1. BaGeB2Se6 (P1), 300 K: r2SCAN frequency below which phonons contribute 50% of κ_L 33 cm^-1, frequency below which phonons contribute 90% of κ_L 98 cm^-1
2. SrTlF5 (C2/c), 300 K: r2SCAN frequency below which phonons contribute 50% of κ_L 53 cm^-1, frequency below which phonons contribute 90% of κ_L 255 cm^-1